We ran HSEsol on LiSrP (P-6m2) and found that its magnetization M is 0.0 μB per atom.
We ran r²SCAN on LiNbNi2Sb2 (I-42d) and found that its magnetization M is 0.0 μB per atom.
We ran r²SCAN on Mn2Ni2Zn (I4mm) and found that its atomic volume is 13 Å³/atom.
We ran HSE on NaP (P2_12_12_1) and found that its ΔEf is -0.4 eV/atom.
When BeMnAl2O6 (P-1) is calculated with r2SCAN+U, the atomic volume is 9 Å³/atom.
When monoclinic Cu2SiS3 is calculated with r2SCAN+rVV10, the atomic volume is 17 Å³/atom.
We ran HSE on SrSiH2 (Pnma) and found that its calculated min. direct gap is 0.13 eV.
When MgMn4Te5 (P4/nmm) is calculated with r²SCAN, the calculated min. direct gap is 1.40 eV.
We ran r2SCAN+rVV10 on In2Al3SbAs4 (C2) and found that its ΔEf is -0.4 eV/atom.
When Mn2O3 (phase not stated) is measured, the Curie-Weiss temperature is -188 K. We ran r2SCAN linear response on Mn2O3 (Immm) and found that its linear-response magnon bandwidth W is 208 meV, its paramagnetic Curie temperature θp from linear-response theory is 606 K and its magnon velocity from linear response is 16.3 km/s.
We ran r²SCAN on ScMn2Ni4Si2 (I4/mmm) and found that its maximum on-site magnetic moment is 3.65 μB, its saturation magnetisation μ_0M_s is 0.00 T, its unsigned degree of spin polarisation at EF is 0.0 % and its energy by which FM order is favored over the best competing order is -72 meV per magnetic atom.
We ran r²SCAN on Lu2O2Se (I4/mmm) and found that its magnetization M is 0.0 μB per atom.
We ran r²SCAN on EuRhCu4 (P-6m2) and found that its B0 is 119 GPa.
We ran vdW-DF-cx on LuBi2O4I (P4/mmm) and found that its magnetization M is 0.0 μB per atom.
We ran GGA-PBE on LaRhZn (Pnma) and found that its atomic volume is 21 Å³/atom.
We ran HSE on orthorhombic YAlO3 and found that its calculated min. direct gap is 7.36 eV.